Simulation summary

| Compound | Functional | Remark | Result |
|---|---|---|---|
| a-Ge$_{43}$Si$_{21}$S$_{36}$ | r2SCAN+rVV10 | a learned potential made the glass; this method failed its lab check; its conductivities tend to be low | AF thermal conductivity at 100 K 0.226 W m-1 K-1; AF thermal conductivity at 150 K 0.255 W m-1 K-1; AF thermal conductivity at 200 K 0.269 W m-1 K-1; AF thermal conductivity at 250 K 0.276 W m-1 K-1; AF thermal conductivity at 400 K 0.285 W m-1 K-1; AF thermal conductivity at 500 K 0.287 W m-1 K-1 |
| a-Si$_{0.53}$Mg$_{0.47}$O$_{0.718}$N$_{0.541}$ | r2SCAN+rVV10 | a learned potential made the glass; this method failed its lab check; its conductivities tend to be low | AF thermal conductivity at 600 K 1.43 W m-1 K-1 |
| amorphous Ga20Si16Ge14S50 | r2SCAN+rVV10 | a learned potential made the glass; this method failed its lab check; its conductivities tend to be low | AF thermal conductivity at 600 K 0.281 W m-1 K-1 |
| a-As$_{6}$Se$_{94}$ | r2SCAN+rVV10 | a learned potential made the glass; this method failed its lab check; its conductivities tend to be low | AF thermal conductivity at 100 K 0.126 W m-1 K-1; AF thermal conductivity at 150 K 0.132 W m-1 K-1; AF thermal conductivity at 200 K 0.134 W m-1 K-1; AF thermal conductivity at 250 K 0.136 W m-1 K-1; AF thermal conductivity at 400 K 0.137 W m-1 K-1; AF thermal conductivity at 500 K 0.137 W m-1 K-1 |
| a-(ZrO$_{2}$)$_{0.708}$(Al$_{2}$O$_{3}$)$_{0.124}$(SiO$_{2}$)$_{0.09}$(HfO$_{2}$)$_{0.079}$ | r2SCAN+rVV10 | a learned potential made the glass; this method failed its lab check; its conductivities tend to be low | AF thermal conductivity at 100 K 0.460 W m-1 K-1; AF thermal conductivity at 150 K 0.663 W m-1 K-1; AF thermal conductivity at 200 K 0.812 W m-1 K-1; AF thermal conductivity at 250 K 0.919 W m-1 K-1; AF thermal conductivity at 400 K 1.09 W m-1 K-1; AF thermal conductivity at 500 K 1.14 W m-1 K-1 |
| a-(SiO$_{2}$)$_{0.864}$(P$_{2}$O$_{5}$)$_{0.136}$ | r2SCAN+rVV10 | a learned potential made the glass; this method failed its lab check; its conductivities tend to be low | AF thermal conductivity at 100 K 0.460 W m-1 K-1; AF thermal conductivity at 150 K 0.636 W m-1 K-1; AF thermal conductivity at 200 K 0.759 W m-1 K-1; AF thermal conductivity at 250 K 0.849 W m-1 K-1; AF thermal conductivity at 400 K 1.01 W m-1 K-1; AF thermal conductivity at 500 K 1.07 W m-1 K-1 |
| a-(Nb$_{2}$O$_{5}$)$_{0.429}$(TiO$_{2}$)$_{0.271}$(HfO$_{2}$)$_{0.186}$(ZrO$_{2}$)$_{0.114}$ | r2SCAN+rVV10 | a learned potential made the glass; this method failed its lab check; its conductivities tend to be low | AF thermal conductivity at 600 K 1.01 W m-1 K-1 |
| a-In$_{20}$As$_{8}$Te$_{72}$ | r2SCAN+rVV10 | a learned potential made the glass; this method failed its lab check; its conductivities tend to be low | AF thermal conductivity at 100 K 0.127 W m-1 K-1; AF thermal conductivity at 150 K 0.132 W m-1 K-1; AF thermal conductivity at 200 K 0.134 W m-1 K-1; AF thermal conductivity at 250 K 0.135 W m-1 K-1; AF thermal conductivity at 400 K 0.136 W m-1 K-1; AF thermal conductivity at 500 K 0.136 W m-1 K-1 |
| a-(SiO$_{2}$)$_{0.85}$(TiO$_{2}$)$_{0.15}$ | r2SCAN+rVV10 | a learned potential made the glass; this method failed its lab check; its conductivities tend to be low | AF thermal conductivity at 100 K 0.468 W m-1 K-1; AF thermal conductivity at 150 K 0.635 W m-1 K-1; AF thermal conductivity at 200 K 0.748 W m-1 K-1; AF thermal conductivity at 250 K 0.829 W m-1 K-1; AF thermal conductivity at 400 K 0.975 W m-1 K-1; AF thermal conductivity at 500 K 1.03 W m-1 K-1 |
| a-Ge$_{5}$Te$_{52}$S$_{43}$ | r2SCAN+rVV10 | a learned potential made the glass; this method failed its lab check; its conductivities tend to be low | AF thermal conductivity at 100 K 0.126 W m-1 K-1; AF thermal conductivity at 150 K 0.132 W m-1 K-1; AF thermal conductivity at 200 K 0.134 W m-1 K-1; AF thermal conductivity at 250 K 0.135 W m-1 K-1; AF thermal conductivity at 400 K 0.137 W m-1 K-1; AF thermal conductivity at 500 K 0.137 W m-1 K-1 |
| a-P$_{15}$Te$_{50}$S$_{35}$ | r2SCAN+rVV10 | a learned potential made the glass; this method failed its lab check; its conductivities tend to be low | AF thermal conductivity at 100 K 0.122 W m-1 K-1; AF thermal conductivity at 150 K 0.129 W m-1 K-1; AF thermal conductivity at 200 K 0.131 W m-1 K-1; AF thermal conductivity at 250 K 0.133 W m-1 K-1; AF thermal conductivity at 400 K 0.134 W m-1 K-1; AF thermal conductivity at 500 K 0.135 W m-1 K-1 |
| a-Ge$_{21}$Te$_{11}$Se$_{68}$ | r2SCAN+rVV10 | a learned potential made the glass; this method failed its lab check; its conductivities tend to be low | AF thermal conductivity at 600 K 0.136 W m-1 K-1 |